LDA gives the (11-20) facet of Pb2SSe (R-3m, rhombohedral) (8.6 Å thick film) an electron affinity of 3.82 eV. PBE0@PBE gives the (010) facet of Si2N2O (Cmc2_1, orthorhombic) (5.5 Å thick film) a calculated band gap of 4.82 eV.